DFT results

At the ωB97M-V/SMD//B3LYP-D4 level, the aqueous cleavage of the Ge-O bond of GeF3-OSiH3 (a cluster model of SiGe's oxide) by HF with H3O⁺ (3 further explicit waters, etchant at 1 mol/L, its parts already together, associative path) (remark: this method missed its lab check) shows a ΔE_elec of the reactant complex vs. separated reactants of -19.7 kJ mol⁻¹, an electronic energy of INT1 (adduct) relative to the isolated reactants of -88.9 kJ mol⁻¹, an electronic energy of the second transition state relative to the separated reactants (Ge-O forms and H transfer) of -66.4 kJ/mol, an E_el(INT2, adduct) − E_el(separated reactants) of -102.8 kJ mol⁻¹, a third-step (H transfer) transition-state electronic energy relative to the reactants at infinite separation of -101.5 kJ mol⁻¹ and an electronic energy of adduct INT3 minus the sum of the electronic energies of the isolated reactants of -111.1 kJ mol⁻¹.

At the ωB97M-V/SMD//B3LYP-D4 level, the aqueous cleavage of the Si-N bond of SiF3-NHSi(OH)3 (a cluster model of silicon nitride) by HF (3 further explicit waters, etchant at 1 mol/L, associative path) (remark: this method missed its lab check) shows a ΔE_elec of the reactant complex vs. separated reactants of -36.8 kJ mol⁻¹, a relative electronic energy of TS1 (Si–F formation and H transfer, separated reactants set to zero) of -34.1 kJ mol⁻¹, an electronic energy of INT1 (adduct) relative to the isolated reactants of -75.9 kJ mol⁻¹, an E_el(TS2, H transfer) − E_el(separated reactants) of -55.4 kJ mol⁻¹, an E_el(INT2, adduct) − E_el(separated reactants) of -96.2 kJ mol⁻¹ and an E_elec of the Si–O bond-forming transition state TS3 relative to the sum of the isolated reactant energies of -86.2 kJ mol⁻¹.

At the ωB97M-V/SMD//B3LYP-D4 level, Ge-Si bond oxidation in an aqueous medium with H2O2 as the oxidizing agent (SiGe represented by a GeH(SiH3)2-SiH3 cluster) (+3 explicit H2O, 1 M etchant, 1-step oxidation) (remark: this method missed its lab check) shows a ΔE_elec of the reactant complex vs. separated reactants of -23.2 kJ mol⁻¹, an electronic energy of the transition state relative to the separated reactants (Ge-O forms, Si-O forms, Ge-Si breaks, O-O breaks and 4 H transfers) of 79.3 kJ/mol and a product complex (PC) electronic energy relative to infinitely separated reactants of -443.0 kJ mol⁻¹.

At the ωB97M-V/SMD//B3LYP-D4 level, F⁻-induced Si–C bond scission in Si(CH3)2(OH)–CH3 (low-k SiCOH cluster model) in aqueous solution (adduct-free direct pathway, 1 M etchant, 3 added explicit waters) (remark: this method missed its lab check) shows a ΔE_elec of the reactant complex vs. separated reactants of -38.2 kJ mol⁻¹, an electronic energy of the transition state relative to the separated reactants (Si-F forms, Si-C breaks and H transfer) of 121.7 kJ/mol and a product complex (PC) electronic energy relative to infinitely separated reactants of -110.1 kJ mol⁻¹.